compound  space group  theory  volume per atom [Å^3/atom]
Y8As4S3  C2/m  r2SCAN+rVV10  24.1